According to LDA on r2SCAN+rVV10 geometries, a vacuum-separated Hf0.5Zr0.5O2 (101) slab containing 6 cation planes and constructed from the tetragonal structure (space group P42/nmc) (indexed on a 3.6 × 3.6 × 5.2 Å cell, Hf and Zr in alternate planes, bare, doped with 1 Sr for Hf and 1 O vacancy per 45 Å² cell, dopants in the second cation layer) (remark: the same calculation in r2SCAN+rVV10 missed its lab check; the doped film is only metastable; the doped film is only metastable with the dopants in the middle) has a segregation energy from the film's middle (negative if favorable) of -2.026 eV per Sr.